Simulation summary

HfVSnS₆ (Cm, no. 8) by r2SCAN+D3(BJ) -> largest local spin magnetic moment μ_spin 1.117 Bohr magnetons